Calculations on ordered In0.5Al0.5Sb (R3m, rhombohedral) (under uniaxial strain of +1.6% in the [11-20] direction) with DFT (r2SCAN) yield an E(ε) − E(0) of 1.792 meV per atom and a uniaxial stress (tension positive) of 1.105 GPa.